## trigonal MoWAl10 (#149), 1 + 1 superlattice
EAM (force field) results
Hill shear modulus: 20.61 GPa
VRH-averaged elastic modulus E: 56.24 GPa
highest Γ-point phonon frequency of the simulation cell: 280.0 cm^-1
polycrystalline Poisson's ratio ν (Hill average): 0.364
v_L (polycrystal): 4.643 km s⁻¹
isotropic aggregate V_S: 2.145 km s⁻¹

## PbZnSe2, two-dimensional structure
HSE results
remark: doubtful
electron affinity (EA): 2.3 eV

## Po3Bi2, two-dimensional structure, two layers, parallel, Po over Po
r2SCAN+D3(BJ) results
calculated band gap: 0.4 eV

## BaLa2Co (R3m)
PBEsol+DMFT results
calculated band gap: 0.0 eV

## Ti4Zn2ON (Amm2), 1 + 1 superlattice
SevenNet-0 (machine-learned potential) results
Hill shear modulus: 60.45 GPa
VRH-averaged elastic modulus E: 159.9 GPa
highest Γ-point phonon frequency of the simulation cell: 514.5 cm^-1
polycrystalline Poisson's ratio ν (Hill average): 0.323
v_L (polycrystal): 6.320 km s⁻¹
isotropic aggregate V_S: 3.234 km s⁻¹

## trigonal NbPtSe3Te (#156)
r2SCAN+D3(BJ) results
density: 7.762 g/cc
mean nearest-neighbour distance: 2.588 angstrom
cell length a: 3.654 angstrom
unit-cell parameter c: 12.07 angstrom
average nearest-neighbor distance around Nb (CN = 6): 2.711 angstrom

## orthorhombic FeCoSi (#62)
rVV10 results
magnetization M: 0.7 Bohr magnetons per atom

## orthorhombic Au2AgIn (#59)
PET-OMAD-S (machine-learned potential) results
formation energy: -0.1 eV/atom

## monoclinic Rh2SnSiS2 (#4), 2 + 2 superlattice
MACE-MPA-0 (machine-learned potential) results
mean atomic volume: 18 Å3/atom

## monoclinic BaSrCoGe (#6), 1 + 1 superlattice
HSE results
N(E) within ~0.4 eV of E_F: 0.828 states/eV per atom

## tetragonal Sr2SiGeO6 (#123), 1 + 1 superlattice
LC-ωPBE results
calculated band gap: 8.6 eV

## orthorhombic WO2 (tungsten(IV) oxide) (#62)
HSE results
remark: doubtful: it includes the strain energy of another functional's geometry
formation energy: -1.6 eV/atom
observed: WO2 (P21/c): formation enthalpy -589.9 kJ/mol (298 K)